Crystal; Symmetry; System; Method; Partial charge on helium from Bader analysis [e]; He Bader volume [Å³]
AlTi2C; P6_3/mmc; He trapped at a vacancy of C, He coordinated by 3 Ti; r²SCAN; -0.20; 4.7